First-principles data

crystal & symmetry & system & theory & remark & result \\
\hline
SiC (silicon carbide) & P6$_{3}$mc & Sn occupying the Si lattice site at a (4,4)-type quadruple Shockley fault lying in the (0001) plane, 4H polytype, Zhdanov numbers counted towards the Si face, charge 0 & HSE06 on r2SCAN geometries (VASP) & not checked against measurements & segregation energy (on the site nearest the fault plane, negative if bound, from the bulk's hexagonal site) -0.002 eV \\
aqueous-phase C$_{3}$H$_{3}$O$_{4}$⁻ & - & singlet, closed by a hydrogen bond from an acidic OH to another of its oxygens, protonated at carboxyl O; ligand, in any protonation state: malonate & ωB97M-V/SMD//B3LYP-D4 with no outer waters & - & HOMO energy -9.789 eV; LUMO energy (may be a diffuse state) 1.020 eV; continuum solvation energy -244.1 kJ/mol; dipole moment (about the center of mass) 2.48 D \\
amorphous InGaZnO4 & - & O atom (neighbours Zn at 1.93 Å (which has 4 O), Ga at 1.95 Å (4 O), Zn at 2.11 Å (5 O), In at 2.22 Å (6 O); 3.79 Å from the defect) at interstitial H (charge -1; as H on metal; nearest metals Ga at 1.9 Å, In at 1.9 Å, Ga at 3.2 Å, Ga at 3.2 Å and Ga at 3.4 Å) & r2SCAN & not checked against measurements; a learned potential made the glass; usually not the lowest form at this charge; includes a lasting rearrangement of the glass; without the cell's charged background, about 0.2 eV higher per unit of positive charge; with the core hole its sign may differ & initial-state O 1s binding-energy shift (relative to its element's mean in the defect-free film) -0.45 eV; initial-state O 1s binding-energy shift (relative to the same atom without the defect) -0.66 eV \\
Cl on O's site in amorphous In-Ga-Zn oxide (In:Ga:Zn = 3:1:1) & - & at an O site originally bonded to Ga at 1.85 Å, Ga at 1.95 Å, In at 2.16 Å, Fermi level at the conduction band minimum, against ½Cl2 and ½O2 & r2SCAN & a learned potential made the glass; not checked against measurements; one site in one model & formation energy (charge +1) 0.48 eV \\
aqueous oxidation of the Si-Si bond of Si(GeH3)(SiH3)(OH)-SiH3 (a cluster model of SiGe) by peracetic acid & - & 3 further explicit waters, etchant at 1 mol/L, an alternative to the lowest path found, multistep oxidation & ωB97M-V/C-PCM//B3LYP-D4 & this method missed its lab check & Gibbs energy barrier at 25 °C (largest rise from the reactants or any minimum reached first) 104.7 kJ/mol \\
amorphous SiO2 with 4.1 OH per nm² & - & band of the bend of OH bonded to Si (mixed with the Si-O stretch of OH bonded to Si; the 3rd highest in wavenumber of 3 such; 2 modes per cell) at the reacting site before the step O-H* + SiH3(NiPr2) → O-SiH3* + HNiPr2, 1.5 nm² cell & PBEsol & such values missed their lab check in r2SCAN+rVV10; one small patch, and a learned potential made the glass; less sure, as it couples to atoms that were held & harmonic wavenumber (intensity-weighted mean) 844 cm-1 \\
isolated Mo adatom on Mo(211) & - & - & transition-state theory on RPBE with r2SCAN+rVV10's prefactor & the same calculation in r2SCAN+rVV10 missed its lab check on barriers & rate per path of hopping in the second easiest direction (25 °C) 9.3e-24 s⁻¹; rate per path of hopping in the second easiest direction (100 °C) 1.1e-16 s⁻¹; rate per path of hopping in the second easiest direction (250 °C) 1.4e-08 s⁻¹; rate per path of hopping in the second easiest direction (400 °C) 0.00042 s⁻¹ \\
the Al adatom on Ca-terminated C15 Al2Ca(111) & - & top atoms shifted to the lowest form found in the cut's own cell & RPBE + transition-state theory with r2SCAN vibrations & the same calculation in r2SCAN missed its lab check on pure metals' adatoms; uses lower magnetic states in which it wasn't relaxed; this form of the face wouldn't be stable in equilibrium & log10 of the defect's own diffusion coefficient in cm²/s at 300 °C -7.3; log10 of the surface mass-transport diffusivity δD in cm³/s at 100 °C (stoichiometric crystal) -28.5; log10 of the surface mass-transport diffusivity δD in cm³/s at 300 °C (stoichiometric crystal) -21.6; log10 of the surface mass-transport diffusivity δD in cm³/s at 400 °C (stoichiometric crystal) -19.7 \\
outward diffusion of H at the Co/Si-terminated CoSi(100) surface & - & the most weakly bound atom of an adsorbed layer of 10.3 H atoms/nm² (8 per cell), with the others left on the surface, from its most stable site up to 2.15 Å deep to that on the surface & BEEF-vdW on rescaled rev-vdW-DF2 geometries & not checked against measurements; metastable, as a structure with two adatoms bonded lies lower & overall barrier (without zero-point energy) 0.03 eV \\
wurtzite aluminum nitride & - & substitutional carbon impurity at the nitrogen site (CN), charge -1, atom: Al with 1 C at 1.89 Å and 3 N at 1.91 to 1.92 Å, 1.9 Å from the defect & r2SCAN & - & Bader charge of Al (ground state) 2.37 e; change in the Bader charge of Al (from the perfect crystal) -0.03 e \\
gaseous GeCl2(SMe2) & - & name: dichloro(dimethyl sulfide)germanium & binary-encounter-Bethe (BEB) theory on Hartree-Fock orbitals with an ωB97M-V threshold & not checked against measurements & total electron-impact ionization cross section at 10 eV 0.251 Å²; total electron-impact ionization cross section at 12 eV 0.909 Å²; total electron-impact ionization cross section at 15 eV 3.24 Å²; total electron-impact ionization cross section at 20 eV 7.60 Å²; total electron-impact ionization cross section at 30 eV 13.6 Å²; total electron-impact ionization cross section at 50 eV 18.2 Å² \\
Si(OSiH$_{3}$)$_{3}$-OH + NH$_{2}$OH(aq) (Si–O cleavage, attack via the etchant's O, SiO$_{2}$ cluster model) & - & 3 further explicit waters, etchant at 1 mol/L, associative path & PBE0-D3(BJ)/SMD//B3LYP-D4 & this method missed its lab check; the change with temperature is unreliable & log10 of the Eyring rate per bond in s⁻¹ (80 °C, 1 mol/L of etchant) -1.1 \\